Calculated properties

Compound; Symmetry; System; Theory; Remark; Result
bare (100)-oriented silicon surface with asymmetric dimers in a primitive (2×2) pattern; -; C atom (bonded to 3 H and C) of intact adsorbed Pt(MeCp)Me3, coverage 0.85 × 10¹⁴ cm⁻²; r2SCAN ΔSCF on r2SCAN+rVV10 geometries; "its lab check passed, but had no case like this; partly dissociated, with a bond stretched by over 18%; at best metastable, as a reacted form is lower"; C 1s core-level binding energy (CLBE, from the surface's pre-adsorption vacuum level, aligned to one measured peak) 290.16 eV
β-Si3N4; -; Y incorporated on the Si sublattice, charge -2, spin 1/2, about Cs symmetry, nucleus: N with 2 Si at 1.62 to 1.65 Å and 1 Y at 2.11 Å, 2.11 Å from the atom with the most spin, mean of 2 alike; PBEsol on HSE06 geometries; this charge is never the stable one; "a_iso(¹⁴N) 8.43 MHz; ¹⁴N anisotropic hyperfine constant b (A∥ = a + 2b) 0.95 MHz; site spin magnetisation (Voronoi-cell integration) 0.035 electrons"
N(CH3)2(a) → CH3NCH2(a) + H(a) on the Si-terminated (111) face of CoSi2; -; -; harmonic transition-state theory on rev-vdW-DF2; this method missed its lab check on barriers; "200 °C forward rate constant, log10(k/s⁻¹) 2.4; 300 °C forward rate constant, log10(k/s⁻¹) 4.4; 400 °C forward rate constant, log10(k/s⁻¹) 5.8; common logarithm of the rate constant of the back reaction in s⁻¹ per site, at 300 °C and unit coverages 6.0"
Al3Ni; #62; complex of one Ni atom on an Al site and one Al vacancy; DFT-r2SCAN; "not checked against measurements; its lowest form is Ni vacancy plus 2 × Ni on Al's site"; binding energy of the complex (positive = bound) for Ni vacancy and 2 × Ni on Al's site 0.89 eV
TiN(100) (clean surface); -; acetic acid adsorbed, supercell area 1.16 nm², p_gas = 10 Pa; transition-state theory on optB88-vdW//r2SCAN+rVV10; "not checked against measurements; its electronic state is in doubt"; log10(equilibrium coverage) of the molecularly adsorbed species at 250 °C, as a fraction of sites and with reactions neglected -2.4
Mn-doped Σ17(410)[001] symmetric tilt grain boundary in fcc Cu; -; substitutional at a Cu site 1.9 Å from the GB plane, one solute per 0.79 nm²; DFT-r2SCAN; this method missed its lab check; solute segregation energy, referenced to a substitutional site in bulk Cu (negative values favour segregation) -0.02 eV
interstitial C in a stack of monoclinic HfO2(010) sandwiched between TiN(001) electrodes; -; interface 1, 2.1 Å from the electrode's surface plane, 9.4×10¹³ /cm²; DFT-HSE06; "one site in one model; the defect moves or rebonds away from this site; includes another atom's leaving its site; includes a wider rearrangement of the stack; not checked against measurements"; formation energy at the electrode's Fermi level (against graphite) -0.76 eV
a-SiO2 terminated by OH at an areal density of 4.1 nm⁻²; -; "band of the N-C stretch of CH2 bonded to C and N (mixed with the rock of CH3 bonded to C; C-C stretch of CH3 bonded to C; one mode per cell) at the reacting site after the step O-H* + Hf(NEtMe)4 → O-Hf(NEtMe)3* + HNEtMe, simulation cell of 1.5 nm²"; r2SCAN+rVV10; "one small patch, and a learned potential made the glass; the product may have lower forms"; "mean internuclear distance r of the bonds taking part in the stretch 1.463 angstrom; Cartesian harmonic force constant k coupling the two atoms along their bond 17.7 eV/Å²; weight of the assigned motion in the band 22 %"